Simulation summary

Q: What does r2SCAN meta-GGA give for Pd6SbZn5 in Cmmm?
A: The intensity reflection coefficient at 450 nm is 46 %, the intensity reflection coefficient at 550 nm is 47 %, the intensity reflection coefficient at 633 nm is 59 % and the intensity reflection coefficient at 650 nm is 62 %.

Q: What does r2SCAN meta-GGA give for AgAu2La3 in P4/mmm?
A: The intensity reflection coefficient at 450 nm is 48 %, the intensity reflection coefficient at 550 nm is 66 %, the intensity reflection coefficient at 633 nm is 55 % and the intensity reflection coefficient at 650 nm is 54 %.

Q: What does r2SCAN+rVV10 give for Cu3Te4W in P-43m?
A: The intensity reflection coefficient at 450 nm is 33 %, the intensity reflection coefficient at 550 nm is 46 %, the intensity reflection coefficient at 633 nm is 44 % and the intensity reflection coefficient at 650 nm is 44 %.

Task: estimate the r2SCAN meta-GGA result for CrRh2Zn in P4/mmm.
Answer: intensity reflection coefficient at 450 nm 57 %, intensity reflection coefficient at 550 nm 64 %, intensity reflection coefficient at 633 nm 63 % and intensity reflection coefficient at 650 nm 64 %